CaO (100)/Sr4P2O (001)
functional: r2SCAN+rVV10
W_sep: 0.633 J/m2
closest atomic contact across the interface: 2.55 Å
interface dipole potential step ΔV: -1.06 eV

GaF3 (10-14)/BaSnF6 (01-12)
functional: r2SCAN+rVV10
W_sep: 1.13 J/m2
closest atomic contact across the interface: 1.89 Å
interface dipole potential step ΔV: 2.13 eV

F-43m ZnS(110) on Fm-3m Mg2Ge(110)
functional: r2SCAN+rVV10
W_sep: 0.722 J/m2
closest atomic contact across the interface: 2.40 Å
interface dipole potential step ΔV: 0.493 eV

Im-3m Na(110) on P21/c HfO2(111)
functional: r2SCAN+rVV10
remark: this method failed a lab check: work of separation
W_sep: 0.632 J/m2

Ag (100)/NaCl (100)
functional: r2SCAN+rVV10
remark: this method failed a lab check: work of separation
W_sep: 0.383 J/m2

Im-3m Mo(100) on I41/amd HfSiO4(110), fit 3
functional: r2SCAN+rVV10
remark: this method failed a lab check: work of separation
W_sep: 1.58 J/m2

Ho2O3 (110)/cubic BN (110)
functional: r2SCAN+rVV10
W_sep: 1.87 J/m2
closest atomic contact across the interface: 1.48 Å
interface dipole potential step ΔV: -3.03 eV

RbF (100)/Sr3Sn2O7 (100)
functional: r2SCAN+rVV10
W_sep: 0.955 J/m2
closest atomic contact across the interface: 2.56 Å
interface dipole potential step ΔV: -0.954 eV

Fm-3m Pt(110) on Fm-3m Co2FeAl(110)
functional: r2SCAN+rVV10
W_sep: 4.87 J/m2
closest atomic contact across the interface: 2.46 Å
V_CPD: 0.566 eV

NaCl (100)/cubic ZnS (110)
functional: r2SCAN+rVV10
W_sep: 0.211 J/m2
closest atomic contact across the interface: 2.53 Å
interface dipole potential step ΔV: -0.917 eV

Fd-3m Ge(110) on Pbam Ca2SnO4(101)
functional: r2SCAN+rVV10
W_sep: 1.12 J/m2
closest atomic contact across the interface: 1.83 Å
interface dipole potential step ΔV: 1.76 eV

BeO (10-10)/Si3Ge (210) [diamond structure (310)]
functional: r2SCAN+rVV10
W_sep: 0.836 J/m2
closest atomic contact across the interface: 1.81 Å
interface dipole potential step ΔV: -0.531 eV

NaMgF3 (010)/BiO2 (100)
functional: r2SCAN+rVV10
W_sep: 0.621 J/m2
closest atomic contact across the interface: 2.22 Å
interface dipole potential step ΔV: 0.922 eV

TiIr3 (100)/SrSe (100)
functional: r2SCAN+rVV10
remark: this method failed a lab check: work of separation
W_sep: 1.59 J/m2

BaSnF6 (10-10)/CdP2 (100)
functional: r2SCAN+rVV10
W_sep: 0.329 J/m2
closest atomic contact across the interface: 2.53 Å
interface dipole potential step ΔV: -0.246 eV

Li2S (111)/tetragonal BaTiO3 (100), coincidence cell 3
functional: r2SCAN+rVV10
W_sep: 0.820 J/m2
closest atomic contact across the interface: 1.93 Å
interface dipole potential step ΔV: -1.08 eV